Simulation summary

- amorphous InGaZnO4 of low density (5.53 g/cm³), In atom (neighbours O at 2.06, 2.13, 2.18, 2.21, 2.22 and 2.33 Å; nearest metal Ga at 3.02 Å; 3.66 Å from the defect) at an O vacancy holding one H (charge 0; as H on metal; the missing O was bonded to 3 In and 1 Ga; nearest metals Ga at 1.9 Å, In at 2.6 Å, In at 2.6 Å, In at 3.2 Å and Ga at 3.2 Å): HSE06 on r2SCAN geometries (remark: not checked against measurements; a learned potential made the glass; this method's Ga and In couplings were 30 to 70% too small in two measured radicals; the isotropic part lacks core polarization; this form is never the stable one in HSE06) isotropic ¹¹⁵In hyperfine coupling 19.4 MHz, principal ¹¹⁵In hyperfine value (smallest in size) 17.1 MHz, principal ¹¹⁵In hyperfine value (middle in size) 17.5 MHz, principal ¹¹⁵In hyperfine value (largest in size) 23.6 MHz